Computed values

Q: What does r2SCAN meta-GGA give for oxygen vacancy with incorporated nitrogen near the interface of amorphous SiO2 on amorphous InGaZnO4, model 2 (1.2 Å from interface 1 on the amorphous InGaZnO4 side) (remark: one site in one model; a metastable level in HSE06; the glass itself may hold the carrier; an unsure charge correction; the same calculation in HSE06 missed its lab check)?
A: The E(+3/+2) − EV, with EV of amorphous InGaZnO4 is 0.20 eV.